Relaxed structures from a DFT study of these cases:
- interstitial C in NbSi2 (P6222)
- interstitial C next to a vacancy of Nb in NbSi2 (P6222)
- C on Si's site in NbSi2 (P6222)
- interstitial C next to a vacancy of Si in NbSi2 (P6222)

They can include metastable forms and reference structures, such as a clean host or a free molecule. Learned potentials proposed many of the starting structures, and made any amorphous part.

A periodic cell (CNb81Si161), relaxed in r2SCAN:
243
Lattice="14.3803 0 0 -7.1902 12.4537 0 0 0 19.755" pbc="T T T"
Nb 3.608 2.073 1.046
Si 1.188 0.698 1.107
Si 5.919 0.66 1.109
Si 10.728 0.656 1.096
Nb 8.386 2.075 1.101
Nb 13.18 2.068 1.093
Si 1.272 3.449 1.117
Si 6.047 3.491 1.103
Si 10.848 3.488 1.097
Si 3.543 4.75 1.075
Si -1.229 4.789 1.102
Si 8.334 4.808 1.099
Nb -3.584 6.221 1.102
Nb 1.188 6.226 1.085
Nb 5.995 6.222 1.097
Si -1.14 7.64 1.096
Si 8.452 7.639 1.099
Si 3.66 7.651 1.091
Si -3.644 8.957 1.095
Si 1.14 8.952 1.097
Si 5.942 8.962 1.099
Nb -5.986 10.377 1.102
Nb -1.19 10.371 1.096
Nb 3.598 10.377 1.098
Si -3.529 11.789 1.09
Si 1.252 11.792 1.1
Si 6.058 11.797 1.096
Si 2.523 5.586 3.137
Nb 7.183 0.012 3.293
Nb 11.993 0.009 3.29
Si 9.587 1.319 3.293
Si 0.099 1.35 3.263
Si 4.691 1.37 3.292
Si 7.174 2.836 3.288
Si 12.001 2.825 3.287
Nb 0.04 4.115 3.297
Nb 9.591 4.148 3.295
Nb 4.776 4.169 3.293
Si -2.366 5.445 3.288
Si 7.182 5.461 3.292
Si 0.007 6.984 3.295
Si 4.807 6.994 3.292
Si 9.593 6.977 3.291
Nb -2.392 8.298 3.292
Nb 2.398 8.3 3.293
Nb 7.192 8.301 3.292
Si -4.787 9.613 3.29
Si 0 9.621 3.293
Si 4.797 9.627 3.291
Si -2.39 11.147 3.288
Si 2.398 11.143 3.292
Si 7.189 11.146 3.29
Nb -4.791 12.384 3.279
C 2.364 4.184 4.431
Si 3.61 0.683 5.46
Si 8.445 0.66 5.487
Si 13.265 0.668 5.472
Nb 1.192 2.126 5.488
Nb 5.998 2.07 5.486
Nb 10.787 2.078 5.485
Si -1.274 3.48 5.486
Si 8.336 3.49 5.485
Si 6.061 4.819 5.491
Si 10.841 4.815 5.485
Nb -1.195 6.231 5.491
Nb 3.595 6.209 5.497
Nb 8.391 6.227 5.484
Si -3.655 7.645 5.486
Si 1.145 7.65 5.493
Si 5.93 7.643 5.488
Si -1.143 8.969 5.485
Si 3.657 8.951 5.49
Si 8.443 8.964 5.487
Nb -3.599 10.383 5.48
Nb 1.196 10.383 5.486
Nb 5.991 10.378 5.485
Si -6.057 11.813 5.485
Si -1.261 11.797 5.484
Si 3.542 11.796 5.483
Si 3.727 3.472 5.579
Si 1.018 4.803 5.658
Si 1.139 0.673 7.668
Si 5.926 0.662 7.678
Si 10.728 0.659 7.679
Nb -1.195 2.073 7.68
Nb 3.578 2.078 7.688
Nb 8.388 2.079 7.683
Si 1.257 3.468 7.712
Si 6.065 3.495 7.69
Si 10.839 3.492 7.681
Si -1.272 4.812 7.697
Si 3.54 4.83 7.705
Si 8.335 4.815 7.681
Nb -3.593 6.229 7.683
Nb 1.21 6.249 7.71
Nb 5.991 6.232 7.684
Si 3.658 7.646 7.68
Si 8.447 7.648 7.68
Si -1.137 7.651 7.685
Si -3.651 8.966 7.678
Si 1.142 8.971 7.686
Si 5.937 8.966 7.682
Nb -5.991 10.387 7.677
Nb -1.198 10.383 7.679
Nb 3.595 10.379 7.68
Si -3.539 11.805 7.671
Si 1.254 11.799 7.68
Si 6.046 11.802 7.674
Nb 2.395 0.006 9.872
Nb 7.188 0.003 9.875
Nb 11.983 0.003 9.875
Si 0 1.317 9.877
Si 4.797 1.32 9.881
Si 9.588 1.319 9.876
Si 2.405 2.841 9.898
Si 7.193 2.833 9.881
Si 11.985 2.835 9.878
Nb 0.001 4.154 9.88
Nb 4.795 4.154 9.879
Nb 9.588 4.152 9.877
Si -2.4 5.474 9.884
Si 2.395 5.466 9.895
Si 7.192 5.471 9.879
Si -0.006 6.994 9.889
Si 4.794 6.989 9.881
Si 9.586 6.988 9.877
Nb -2.399 8.306 9.877
Nb 2.397 8.304 9.879
Nb 7.19 8.303 9.876
Si -4.795 9.624 9.874
Si -0.001 9.625 9.878
Si 4.793 9.622 9.876
Si -2.4 11.139 9.874
Si 2.397 11.139 9.876
Si 7.188 11.139 9.872
Si 3.651 0.659 12.071
Si 8.446 0.659 12.072
Si 13.239 0.658 12.072
Nb 1.198 2.075 12.074
Nb 5.992 2.077 12.073
Nb 10.785 2.075 12.071
Si -1.256 3.492 12.073
Si 3.543 3.496 12.08
Si 8.332 3.493 12.074
Si 1.253 4.811 12.078
Si 6.051 4.812 12.074
Si 10.842 4.809 12.075
Nb -1.199 6.227 12.076
Nb 3.597 6.228 12.076
Nb 8.39 6.227 12.073
Si -3.652 7.645 12.073
Si 1.143 7.645 12.076
Si 5.936 7.645 12.073
Si -1.141 8.962 12.072
Si 3.654 8.962 12.073
Si 8.447 8.961 12.071
Nb -3.596 10.379 12.071
Nb 1.199 10.378 12.072
Nb 5.993 10.379 12.071
Si -6.049 11.795 12.069
Si -1.256 11.795 12.07
Si 3.538 11.796 12.071
Si 1.141 0.656 14.265
Si 5.935 0.657 14.266
Si 10.727 0.658 14.267
Nb 3.595 2.073 14.267
Nb 8.388 2.075 14.268
Nb 13.18 2.075 14.266
Si 1.253 3.493 14.267
Si 6.05 3.492 14.268
Si 10.842 3.491 14.269
Si -1.258 4.809 14.269
Si 3.536 4.813 14.272
Si 8.331 4.81 14.268
Nb -3.595 6.226 14.268
Nb 1.198 6.228 14.269
Nb 5.993 6.227 14.268
Si -1.14 7.645 14.268
Si 3.654 7.644 14.269
Si 8.446 7.644 14.267
Si -3.652 8.961 14.267
Si 1.141 8.962 14.268
Si 5.935 8.961 14.267
Nb -5.991 10.377 14.265
Nb -1.198 10.378 14.266
Nb 3.595 10.378 14.267
Si -3.536 11.794 14.266
Si 1.257 11.794 14.267
Si 6.049 11.793 14.267
Si -0.004 1.312 16.455
Si 4.794 1.313 16.461
Si 9.585 1.315 16.464
Si 2.393 2.834 16.453
Si 7.188 2.83 16.463
Si 11.983 2.831 16.463
Nb -0.001 4.148 16.462
Nb 4.794 4.15 16.46
Nb 9.586 4.148 16.463
Si -2.398 5.466 16.464
Si 2.39 5.466 16.47
Si 7.19 5.467 16.463
Si 0 6.98 16.463
Si 4.792 6.98 16.465
Si 9.586 6.983 16.463
Nb -2.397 8.299 16.462
Nb 2.397 8.299 16.462
Nb 7.19 8.299 16.462
Si -4.795 9.617 16.461
Si 0 9.617 16.463
Si 4.794 9.617 16.461
Si -2.395 11.134 16.462
Si 2.396 11.133 16.462
Si 7.192 11.132 16.463
Nb -4.795 12.449 16.458
Nb 0.001 12.451 16.461
Nb 4.792 12.451 16.461
Nb 1.197 2.068 18.639
Si 3.53 3.475 18.633
Si 1.144 7.641 18.65
Si 3.647 0.653 18.654
Si 8.443 0.656 18.659
Si 13.241 0.652 18.653
Nb 5.983 2.071 18.662
Nb 10.784 2.071 18.655
Si -1.257 3.486 18.656
Si 8.331 3.491 18.66
Si 1.25 4.781 18.677
Si 6.049 4.806 18.657
Si 10.844 4.806 18.659
Nb -1.196 6.221 18.659
Nb 3.592 6.22 18.665
Nb 8.387 6.223 18.659
Si -3.652 7.638 18.659
Si 5.934 7.641 18.657
Si -1.142 8.957 18.657
Si 3.651 8.959 18.654
Si 8.446 8.96 18.658
Nb -3.593 10.371 18.654
Nb 1.197 10.376 18.659
Nb 5.99 10.374 18.656
Si -6.05 11.797 18.664
Si -1.253 11.795 18.66
Si 3.537 11.792 18.657
